Formula & Space group & Theory & B$_0$ [GPa] \\
\hline
InGaBSb$_3$ & Cm & MACE-MPA-0 (machine-learned potential) & 54 \\